First-principles data

BLYP run on monoclinic HfWTi2Si4 (Pm, no. 6) finished: density of electronic states g(E) within roughly 0.2 eV on either side of the Fermi level = 0.569 states/eV per atom
WC run on tetragonal HfSc2Fe (P4/mmm, no. 123), using the HfTi2Fe cell parameters finished: density of electronic states g(E) within roughly 0.2 eV on either side of the Fermi level = 0.876 states/eV per atom, avg. Fermi velocity v_F = 3.102 10⁵ m/s
DFT (PBE) run on tetragonal TiNbO4 (I-4m2, no. 119), uniaxial strain ∥ [100]: +0.75% finished: density of electronic states g(E) within roughly 0.2 eV on either side of the Fermi level = 0.580 states/eV per atom, spin polarization around the Fermi energy = 70.33 %, largest local magnetic moment (spin contribution) = 0.352 μB, E_strain = 0.227 meV per atom, axial stress under uniaxial loading (tensile positive) = 0.840 GPa
DFT-LDA run on CsCl-type RuZr finished: density of electronic states g(E) within roughly 0.2 eV on either side of the Fermi level = 0.302 states/eV per atom, avg. Fermi velocity v_F = 6.406 10⁵ m/s
PBE+rVV10L run on cubic RuNi2Sn (Fm-3m, no. 225) finished: density of electronic states g(E) within roughly 0.2 eV on either side of the Fermi level = 1.305 states/eV per atom, avg. Fermi velocity v_F = 1.530 10⁵ m/s
DFT (PBEsol) run on tetragonal MnFeCo3Ni3 (P4mm, no. 99), uniaxial strain ∥ [001]: +4.5% finished: density of electronic states g(E) within roughly 0.2 eV on either side of the Fermi level = 1.246 states/eV per atom, largest local magnetic moment (spin contribution) = 2.671 μB, axial stress under uniaxial loading (tensile positive) = 6.694 GPa
PW91 run on tetragonal CaNbO2S (P4/mmm, no. 123), using the SrNbO2S cell parameters finished: density of electronic states g(E) within roughly 0.2 eV on either side of the Fermi level = 0.269 states/eV per atom
TPSS run on Hf2Ti2TaN5 (R3m) finished: density of electronic states g(E) within roughly 0.2 eV on either side of the Fermi level = 0.356 states/eV per atom
r2SCAN meta-GGA run on Nb3CoPd2Ge3 (Amm2) finished: density of electronic states g(E) within roughly 0.2 eV on either side of the Fermi level = 0.698 states/eV per atom
r2SCAN meta-GGA run on CaF2-type nickel disilicide finished: density of electronic states g(E) within roughly 0.2 eV on either side of the Fermi level = 0.272 states/eV per atom, avg. Fermi velocity v_F = 7.218 10⁵ m/s
r2SCAN meta-GGA run on tetragonal MoGeSi (I4mm, no. 107), (001) plane strained biaxially by +2%, remaining dimensions unchanged (remark: doubtful) finished: density of electronic states g(E) within roughly 0.2 eV on either side of the Fermi level = 0.083 states/eV per atom
WC run on tetragonal TlAgSe (P4/mmm, no. 123), at p = 15 GPa finished: density of electronic states g(E) within roughly 0.2 eV on either side of the Fermi level = 0.356 states/eV per atom
DFT-LDA run on orthorhombic Nb4CN3 (Cmmm, no. 65) finished: density of electronic states g(E) within roughly 0.2 eV on either side of the Fermi level = 0.416 states/eV per atom
DFT (PBEsol) run on γ-Nb4N3 (I4/mmm, no. 139), under biaxial strain of -2.4% in the (001) plane finished: density of electronic states g(E) within roughly 0.2 eV on either side of the Fermi level = 0.371 states/eV per atom
rSCAN run on rock-salt titanium nitride, uniaxial strain ∥ [001]: +1% finished: density of electronic states g(E) within roughly 0.2 eV on either side of the Fermi level = 0.410 states/eV per atom, avg. Fermi velocity v_F = 7.270 10⁵ m/s, E_strain = 1.556 meV per atom, axial stress under uniaxial loading (tensile positive) = 5.489 GPa
DFT (PBE) run on monoclinic AuCr2FeO4 (C2/m, no. 12) finished: density of electronic states g(E) within roughly 0.2 eV on either side of the Fermi level = 0.337 states/eV per atom, spin polarization around the Fermi energy = -98.08 %, largest local magnetic moment (spin contribution) = 2.754 μB
MS2 run on orthorhombic LaAu (Cmcm, no. 63), (001) plane strained biaxially by +1%, remaining dimensions unchanged finished: density of electronic states g(E) within roughly 0.2 eV on either side of the Fermi level = 0.742 states/eV per atom, avg. Fermi velocity v_F = 4.365 10⁵ m/s
DFT (PBE) run on orthorhombic IrCo2NiAl4 (Pmmm, no. 47), under biaxial strain of -1.5% in the (001) plane finished: density of electronic states g(E) within roughly 0.2 eV on either side of the Fermi level = 0.426 states/eV per atom, spin polarization around the Fermi energy = 17.06 %, largest local magnetic moment (spin contribution) = 0.379 μB
DFT (PBEsol) run on CuHg3 (P63/mmc) finished: density of electronic states g(E) within roughly 0.2 eV on either side of the Fermi level = 0.302 states/eV per atom, total energy with respect to the Pm-3m structure = -45.71 meV per atom
r2SCAN+rVV10 run on cubic WRu3 (Pm-3m, no. 221), using the NbRu3 cell parameters finished: density of electronic states g(E) within roughly 0.2 eV on either side of the Fermi level = 0.876 states/eV per atom, avg. Fermi velocity v_F = 4.967 10⁵ m/s, G_Hill = 171.5 GPa, E_VRH = 432.4 GPa, C11 = 449.6 GPa, C12 = 226.1 GPa
r2SCAN meta-GGA run on hexagonal Mo2NbN3 (P-6, no. 174), uniaxial strain ∥ [0001]: +0.75% finished: density of electronic states g(E) within roughly 0.2 eV on either side of the Fermi level = 0.759 states/eV per atom, E_strain = 0.782 meV per atom, axial stress under uniaxial loading (tensile positive) = 3.238 GPa
DFT-LDA run on trigonal Sn2S3Se (P3m1, no. 156), using the W2S3Se cell parameters finished: density of electronic states g(E) within roughly 0.2 eV on either side of the Fermi level = 0.486 states/eV per atom
WC run on orthorhombic TiMoCo2Al4 (Pmm2, no. 25) finished: density of electronic states g(E) within roughly 0.2 eV on either side of the Fermi level = 0.902 states/eV per atom, spin polarization around the Fermi energy = -12.67 %, largest local magnetic moment (spin contribution) = 1.023 μB
LAK run on rhombohedral PbSiGe2 (R3m, no. 160), using the SnSiGe2 cell parameters finished: density of electronic states g(E) within roughly 0.2 eV on either side of the Fermi level = 0.070 states/eV per atom